r2SCAN+U gives Nb2Mo2O11 (space group P-1) a theoretical density of 4.34 g/cm^3 and an energy relative to competing phases of 11 meV atom⁻¹.
r2SCAN predicts that RbBa2Zr2N4F (space group I4/mmm) has a theoretical density of 5.24 g/cm^3 and a crystal binding energy relative to isolated atoms of 5.39 eV/atom.
r2SCAN gives MnCu$_{3}$ (space group I4/mmm) a theoretical density of 8.25 g/cm^3, an energy relative to competing phases of 25 meV atom⁻¹, a crystal binding energy relative to isolated atoms of 3.75 eV/atom and an electronic density of states at the Fermi level N(E$_{F}$) of 0.26 per eV per atom.
r2SCAN predicts that Tb$_{12}$CuAl$_{3}$ (space group Im$\bar{3}$m) has a theoretical density of 8.02 g/cm^3 and an electronic density of states at the Fermi level N(E$_{F}$) of 1.21 per eV per atom.
r2SCAN+rVV10 predicts that CsGaSnTe$_{4}$ (space group P4/n) has a theoretical density of 4.86 g/cm^3 and a crystal binding energy relative to isolated atoms of 3.04 eV/atom.
r2SCAN predicts that PaFeC$_{2}$ (space group P4/nmm) has a theoretical density of 10.82 g/cm^3, a crystal binding energy relative to isolated atoms of 6.84 eV/atom and an electronic density of states at the Fermi level N(E$_{F}$) of 0.41 per eV per atom.
r2SCAN gives Mo$_{2}$F (space group P$\bar{3}$m1) a theoretical density of 8.82 g/cm^3, an energy relative to competing phases of 751 meV atom⁻¹ and an electronic density of states at the Fermi level N(E$_{F}$) of 0.94 per eV per atom.
r2SCAN predicts that LiHf$_{2}$Ta$_{3}$P$_{6}$ (space group P6$_{3}$/mcm) has a theoretical density of 9.08 g/cm^3, an energy relative to competing phases of 141 meV atom⁻¹, a crystal binding energy relative to isolated atoms of 5.84 eV/atom and an electronic density of states at the Fermi level N(E$_{F}$) of 0.09 per eV per atom.
r2SCAN gives Sc$_{2}$GeSe$_{2}$ (space group P4/nmm) a theoretical density of 5.12 g/cm^3, an energy relative to competing phases of 52 meV atom⁻¹, a crystal binding energy relative to isolated atoms of 4.92 eV/atom and an electronic density of states at the Fermi level N(E$_{F}$) of 0.30 per eV per atom.
r2SCAN+rVV10 predicts that Ba1 F7 Nb1 (space group P2₁/m, monoclinic) has a theoretical density of 4.74 g/cm^3, an energy relative to competing phases of 18 meV atom⁻¹ and a crystal binding energy relative to isolated atoms of 5.47 eV/atom.
r2SCAN+U gives CoAlB$_{2}$O$_{6}$ (space group C2/c) a theoretical density of 4.53 g/cm^3 and an energy relative to competing phases of 37 meV atom⁻¹.
r2SCAN predicts that AgGeSbSe3 (space group P21/c) has a theoretical density of 5.67 g/cm^3, an energy relative to competing phases of 53 meV atom⁻¹ and a crystal binding energy relative to isolated atoms of 3.01 eV/atom.